Calculated properties

compound; space group; theory; result
Cr1 O24 P6 Ti3 V2; R3; r²SCAN+U shifted to the HSE06 gap; "long-wavelength index of refraction 1.89; electronic dielectric constant 3.57; index of refraction n for 589 nm light 1.94; long-wavelength birefringence 0.192; Δn at 589 nm 0.057; direct absorption edge (α = 1 μm⁻¹) 1.64 eV"
Fe2 Li4 O5; Cmmm; r²SCAN+U shifted to the HSE06 gap; "long-wavelength index of refraction 2.04; electronic dielectric constant 4.16; index of refraction n for 589 nm light 2.13; long-wavelength birefringence 0.089; Δn at 589 nm 0.112; Abbe number Vd 16"
F1 Gd1 Se1; P4/nmm; r²SCAN shifted to the HSE06 gap; "long-wavelength index of refraction 2.52; electronic dielectric constant 6.33; index of refraction n for 589 nm light 2.75; long-wavelength birefringence 0.220; Δn at 589 nm 0.354; direct absorption edge (α = 1 μm⁻¹) 2.24 eV"
Ba1 Nd2 O5 Zn1; I4/mcm; r²SCAN shifted to the HSE06 gap; "long-wavelength index of refraction 2.03; electronic dielectric constant 4.14; index of refraction n for 589 nm light 2.07; long-wavelength birefringence 0.015; Δn at 589 nm 0.016; Abbe number Vd 38"
F3 Fr1 K2; P-3m1; r²SCAN shifted to the HSE06 gap; "long-wavelength index of refraction 1.49; electronic dielectric constant 2.22; index of refraction n for 589 nm light 1.50; long-wavelength birefringence 0.014; Δn at 589 nm 0.014; Abbe number Vd 79"
C14H9CuNO5; P21; r²SCAN+rVV10 shifted to the HSE06 gap; "long-wavelength index of refraction 1.81; electronic dielectric constant 3.27; index of refraction n for 589 nm light 1.85; long-wavelength birefringence 0.069; Δn at 589 nm 0.084; Abbe number Vd 24"
F6 K1 Np1 Rb1; P-31c; r²SCAN shifted to the HSE06 gap; "long-wavelength index of refraction 1.40; electronic dielectric constant 1.97; index of refraction n for 589 nm light 1.41; long-wavelength birefringence 0.021; Δn at 589 nm 0.021; Abbe number Vd 81"
Cl3 Na2 Tl1; Pmc21; r²SCAN shifted to the HSE06 gap+SOC; "long-wavelength index of refraction 1.83; electronic dielectric constant 3.36; index of refraction n for 589 nm light 1.89; long-wavelength birefringence 0.015; Δn at 589 nm 0.018; Abbe number Vd 22"
K1 Li1 O3 Ti1; Cmcm; r²SCAN shifted to the HSE06 gap; "long-wavelength index of refraction 1.85; electronic dielectric constant 3.42; index of refraction n for 589 nm light 1.88; long-wavelength birefringence 0.088; Δn at 589 nm 0.093; Abbe number Vd 36"
Ga1 Nb1 O5 Sr1; C2/c; r²SCAN shifted to the HSE06 gap; "long-wavelength index of refraction 1.98; electronic dielectric constant 3.94; index of refraction n for 589 nm light 2.03; long-wavelength birefringence 0.037; Δn at 589 nm 0.048; Abbe number Vd 28"
apatite-type Sr5(PO4)3Br; -; r²SCAN shifted to the HSE06 gap; "long-wavelength index of refraction 1.70; electronic dielectric constant 2.88; index of refraction n for 589 nm light 1.71; long-wavelength birefringence 0.011; Δn at 589 nm 0.012; Abbe number Vd 64"
C18H20O4; P-1; r²SCAN+rVV10 shifted to the HSE06 gap; "long-wavelength index of refraction 1.74; electronic dielectric constant 3.04; index of refraction n for 589 nm light 1.78; long-wavelength birefringence 0.270; Δn at 589 nm 0.303; Abbe number Vd 28"